{"formula": "Cu2HgGeSTe3", "sg": "Cm", "xc": "PET-MAD-S 1.6 (machine-learned potential)", "K0 [GPa]": 54}
{"formula": "InAlBAs3", "sg": "Pm", "xc": "PET-OMat-S (machine-learned potential)", "K0 [GPa]": 68}
{"formula": "NbW2Mo", "sg": "F-43m, #216", "xc": "PBEsol", "K0 [GPa]": 278}
{"formula": "ZrTaIr2", "sg": "P4/mmm, #123", "xc": "PET-OMAD-S (machine-learned potential)", "K0 [GPa]": 222}
{"formula": "Fe4Pt5Ni", "sg": "P4/mmm, #123", "xc": "PBEsol", "K0 [GPa]": 235}
{"formula": "Y2Cr2CoAl", "sg": "C2/m, #12", "xc": "PET-OMat-S (machine-learned potential)", "K0 [GPa]": 68}
{"formula": "ordered Mg0.5Cd0.5Se0.5Te0.5", "sg": "I212121, #24", "xc": "PBEsol", "K0 [GPa]": 43}
{"formula": "Sc2SbSe", "sg": "Pnma, #62", "xc": "PBEsol", "K0 [GPa]": 78}